DFT (PBEsol) run on cubic Sc₂O₃ (space group #206), In_Sc-V_Sc, in the lowest-lying minimum on its diffusion path (remark: a rival form or path lies close; not checked against measurements) finished: relaxation volume (charge -3, Fermi level at the valence band top) = 13.2 Å³, relaxation volume (charge -3, Fermi level at the conduction band bottom) = 10.3 Å³
DD-r²SCAN run on rutile GeO₂ (space group #136), Cu_Ge center, N↑ − N↓ equivalent to 3 μB at q = 0 and 2 μB at q = -1 (remark: such barriers missed their lab check, and real ones can be far lower) finished: classical capture barrier from the configuration-coordinate curves (electron capture at charge 0) = 1.96 eV
PBE0-D3(BJ)/SMD//B3LYP-D4 run on the aqueous cleavage of the Si-O bond of Si(CH2OH)(OH)2-OSiH3 (a cluster model of a low-k film or a silane's monolayer) by water (helped by H3PO4), 3 further explicit waters, etchant at 1 mol/L, associative path (remark: this method missed its lab check) finished: Gibbs energy barrier at 25 °C (largest rise from the reactants or any minimum reached first) = 68.6 kJ/mol, log10 of the Eyring rate per bond in s⁻¹ (25 °C, 1 mol/L of etchant) = 0.8
PBEsol + spin-orbit coupling + Landauer transport run on C at the bcc W Σ19(116)[1-10] STGB, at interstitial sites, 1.62 atoms nm⁻² of solute (remark: the same calculation in r2SCAN missed its lab check on pure metals' clean boundaries; the functionals differ widely on the added resistance; may not be converged) finished: specific resistance added to the clean boundary's = -0.050 fΩ m², specific resistance = 1.37 fΩ m², mean electron reflection probability = 52.7 %, Landauer conductance per area = 0.3844 ×10¹⁵ S/m²